[r2SCAN+U+rVV10] Rb2CdCrCl6 [I4/mmm, No. 139]: energy of formation = -1.74 eV/atom